{"compound": "amorphous SiO2 with 4.1 OH per nm²", "system": "reaction O-H* + HfCp(NMe2)3 → O-Hf(C5H5)(NMe2)2* + HNMe2 (HfCp(NMe2)3 = (cyclopentadienyl)tris(dimethylamido)hafnium) at a full inhibitor layer of (dimethylamino)trimethylsilane (bound by SiMe3(NMe2) + H* → SiC3H9* + C2H7N; 2.8 per nm²), less one molecule per cell,, 1.45 nm² cell, gas at 10 Pa", "method": "transition-state theory on ωB97M-V//r2SCAN+rVV10", "remark": "not checked against measurements; one patch of a glass that a learned potential made; the slab has a lower form; with estimated vibrations", "log10 of the net rate per site in s⁻¹, ignoring competing reactions (150 °C)": 3.4, "log10 of the net rate per site in s⁻¹, ignoring competing reactions (250 °C)": 2.0, "log10 of the net rate per site in s⁻¹, ignoring competing reactions (350 °C)": 1.1}